DFT results

FeB-type zirconium monogermanide, (001)-plane biaxial strain: -2.25%, cell clamped out of plane by r²SCAN → DOS within ~0.2 eV of EF 0.201 states/eV per atom, strain energy 20.07 meV atom⁻¹, average in-plane stress (tensile positive) -7.928 GPa